Simulation summary

Compound  Symmetry  Case  Functional  Remark  Marcus activation energy for hole capture by the defect in charge state -1 [eV]
4H-CSi  P6<sub>3</sub>mc, #186  pair made of substitutional magnesium on the silicon site and substitutional magnesium on the silicon site, one Si(h) and one Si(k) site, total magnetic moment 2 μB in charge state 0 and 3 μB in charge state -1, metastable configuration for charge -1  HSE  the spin is unsure; may be a broken-symmetry spin state; such barriers missed their lab check, and real ones can be far lower  0.17